Crystal  Space group  Case  Functional  Remark  Result
Sc3RuPt2  P-3m1  (10-10) surface, 15.8 Å film  optB86b-vdW  -  D(E) averaged from about 0.2 eV below to about 0.2 eV above EF 0.535 states/eV per atom
Y₂CuSe  No. 63  -  r2SCAN+D3(BJ)  -  D(E) averaged from about 0.2 eV below to about 0.2 eV above EF 0.565 states/eV per atom
CaPtZn3  Cmcm  (110) surface, 15.4 Å film  DFT-r2SCAN  -  D(E) averaged from about 0.2 eV below to about 0.2 eV above EF 0.356 states/eV per atom
Ti₂TaC₂N  No. 164  (101̄0) facet, 5.3 Å slab  DFT-PBEsol  -  D(E) averaged from about 0.2 eV below to about 0.2 eV above EF 0.527 states/eV per atom
Sr₃Au₂Ge₂  No. 12  (001) facet, 7.2 Å slab  DFT-r2SCAN  -  D(E) averaged from about 0.2 eV below to about 0.2 eV above EF 0.705 states/eV per atom
InGeTe2  R-3m  (11-20) surface, 8.5 Å film  MS-PBEl  -  D(E) averaged from about 0.2 eV below to about 0.2 eV above EF 0.235 states/eV per atom
HfTi₂Al₄  No. 139  (101) facet, 12.4 Å slab  DFT-HSE06  -  D(E) averaged from about 0.2 eV below to about 0.2 eV above EF 0.559 states/eV per atom
Ag8P  I4/mmm  (100) surface, 8.6 Å film  DFT-PBEsol  -  D(E) averaged from about 0.2 eV below to about 0.2 eV above EF 0.282 states/eV per atom
Y₃Zn₂Ga  No. 164  (112̄0) facet, 10.0 Å slab  SOGGA  -  D(E) averaged from about 0.2 eV below to about 0.2 eV above EF 1.057 states/eV per atom
Tc₂P₃  -  film, in (100) orientation,, ~10 Å thick  HSE12  -  D(E) averaged from about 0.2 eV below to about 0.2 eV above EF 0.309 states/eV per atom
BaPt₂Sb₂  No. 12  (110) facet, 14.3 Å slab  HSE03  -  D(E) averaged from about 0.2 eV below to about 0.2 eV above EF 0.401 states/eV per atom
PdNi₃  No. 166  (101̄0) facet, 5.9 Å slab  DFT-HSE06  -  D(E) averaged from about 0.2 eV below to about 0.2 eV above EF 0.228 states/eV per atom; electron spin polarization in an energy window around EF -7.25 %; largest atomic spin magnetic moment 1.252 μ_B
Sr2PdAl  R3m  (11-20) surface, 17.4 Å film  SG4  -  D(E) averaged from about 0.2 eV below to about 0.2 eV above EF 0.798 states/eV per atom
Sr₅Mg  No. 189  (101̄0) facet, 6.1 Å slab  DFT-PBEsol  doubtful  D(E) averaged from about 0.2 eV below to about 0.2 eV above EF 1.420 states/eV per atom
Ni2As  Fm-3m  (111) surface, 15.6 Å film  SOGGA  -  D(E) averaged from about 0.2 eV below to about 0.2 eV above EF 0.834 states/eV per atom
BaPt₃  No. 166  (101̄0) facet, 6.6 Å slab  DFT-PBEsol  -  D(E) averaged from about 0.2 eV below to about 0.2 eV above EF 0.703 states/eV per atom
Sc₂ZrIn  No. 139  (100) facet, 13.1 Å slab  DFT-PBEsol  -  D(E) averaged from about 0.2 eV below to about 0.2 eV above EF 1.511 states/eV per atom
WNi₃Zn₂  No. 123  -  DFT-HSE06  -  D(E) averaged from about 0.2 eV below to about 0.2 eV above EF 0.394 states/eV per atom
CoAuCu₄Sn₆  No. 12  (100) facet, 18.7 Å slab  DFT-PBEsol  -  D(E) averaged from about 0.2 eV below to about 0.2 eV above EF 0.498 states/eV per atom
U₂Rh₂In  No. 127  -  DFT (LDA)  -  D(E) averaged from about 0.2 eV below to about 0.2 eV above EF 2.361 states/eV per atom; electron spin polarization in an energy window around EF 45.44 %; largest atomic spin magnetic moment 0.888 μ_B
ScAu₂AgGa₂  No. 164  (112̄0) facet, 6.7 Å slab  DFT (LDA)  -  D(E) averaged from about 0.2 eV below to about 0.2 eV above EF 0.551 states/eV per atom
HgBi2  P-3m1  (10-10) surface, 11.7 Å film  v2-sregTM  -  D(E) averaged from about 0.2 eV below to about 0.2 eV above EF 0.515 states/eV per atom
Ge₂SnTe₄  No. 12  (110) facet, 3.9 Å slab  DFT-HSE06  doubtful  D(E) averaged from about 0.2 eV below to about 0.2 eV above EF 0.413 states/eV per atom
Cr₂Rh₃  No. 139  (101) facet, 7.8 Å slab  DFT-r2SCAN  doubtful  D(E) averaged from about 0.2 eV below to about 0.2 eV above EF 1.106 states/eV per atom; electron spin polarization in an energy window around EF 24.80 %; largest atomic spin magnetic moment 3.407 μ_B
LiYbCu₂P₂  No. 164  (101̄0) facet, 10.2 Å slab  DFT-PBEsol  -  D(E) averaged from about 0.2 eV below to about 0.2 eV above EF 1.043 states/eV per atom
ScTi₄In₅  No. 123  (110) facet, 8.5 Å slab  DFT-r2SCAN  -  D(E) averaged from about 0.2 eV below to about 0.2 eV above EF 0.531 states/eV per atom
Ti₂MoAl  -  film, in (110) orientation,, ~14 Å thick  DFT-HSE06  -  D(E) averaged from about 0.2 eV below to about 0.2 eV above EF 0.678 states/eV per atom
LaY₄Au₅  No. 123  -  r2SCAN+SOC  -  D(E) averaged from about 0.2 eV below to about 0.2 eV above EF 0.575 states/eV per atom
ScMoC₂  No. 194  -  DFT-r2SCAN  -  D(E) averaged from about 0.2 eV below to about 0.2 eV above EF 0.626 states/eV per atom
BaAgF6  C2/m  -  DFT (LDA)  doubtful  D(E) averaged from about 0.2 eV below to about 0.2 eV above EF 0.577 states/eV per atom
SrLaGa₂  No. 11  -  DFT-PBEsol  -  D(E) averaged from about 0.2 eV below to about 0.2 eV above EF 0.710 states/eV per atom; Hill-averaged shear modulus GH 21.24 GPa; Young's modulus (Voigt–Reuss–Hill average) 53.85 GPa; Poisson's ratio (Voigt–Reuss–Hill average) 0.268; vL (polycrystal) 3.536 km/s; vt (polycrystal) 1.992 km/s
BaAl₂Ge₂  No. 139  (100) facet, 6.4 Å slab  DFT-r2SCAN  doubtful  D(E) averaged from about 0.2 eV below to about 0.2 eV above EF 0.419 states/eV per atom